First-principles data

## gas-phase DEA reaction PtI2 + e⁻ → PtI + I⁻
CCSD(T)//ωB97X-D3(BJ) results
remark: not checked against measurements
thermochemical threshold Eth(0 K): -0.37 eV

## amorphous InGaZnO_x (In/Ga/Zn molar ratio 3/2/1), O atom (bonded to 3 In; to 2 In and 1 Ga without the defect; 1.79 Å from the defect) at an O vacancy (charge +2; the missing O was bonded to 2 In and 1 Ga; nearest metals In at 2.0 Å, In at 2.4 Å, Ga at 2.6 Å, Ga at 3.0 Å and Ga at 3.4 Å)
r2SCAN results
remark: such values missed their lab check; a learned potential made the glass
¹⁷O quadrupolar coupling constant C_Q: 3.62 MHz
asymmetry parameter of the nuclear quadrupole interaction: 0.69

## rhodium (Rh) (Fm-3m), substitutional Re
PBEsol + defect scattering theory results
specific residual resistivity (dilute limit): 1.63 μΩ cm per at.%

## tantalum (Ta) (Im-3m), random substitution of tantalum by silicon, defect-to-lattice-site ratio 12.0:100
PBEsol results
DOS at EF: 0.94 states/(eV atom)

## amorphous InGaZnO4 (cooled at 3 K/ps), Ga atom (bonded to 4 O at 1.81 to 1.85 Å), defect-free, quenched sample 8
HSE06 on r2SCAN geometries results
remark: such values missed their lab check; a learned potential made the glass; the sign means little, as η is near 1
nuclear quadrupole coupling constant C_Q of ⁷¹Ga: 9.1 MHz

## bare Cu(111) slab, C atom (bonded to H and 2 C, and to Cu of the surface; one of 2 alike) of intact adsorbed benzaldehyde, coverage 1.14 × 10¹⁴ cm⁻²
r2SCAN ΔSCF on r2SCAN+rVV10 geometries results
remark: its lab check passed, but had no case like this
binding energy Eb of the carbon 1s level with respect to the Fermi energy after calibration to one experimental line: 284.47 eV

## gaseous tris(dimethylamido)gallium (Ga(NMe2)3), Ga atom (bonded to 3 N), isolated, in vacuum
RPBE ΔSCF on r2SCAN+rVV10 geometries results
remark: its lab check passed, but lacked some of these elements; its calibration, in a metal, may not carry over
vacuum-referenced Ga 2p3/2 core-level binding energy calibrated against one experimental peak: 1122.46 eV

## atomic Cl on the Ir(111) surface, 1.7 Cl atoms/nm², most stable site
rev-vdW-DF2 results
Δr_max (host atoms): 0.08 angstrom
energy cost of distorting the host lattice: 0.14 eV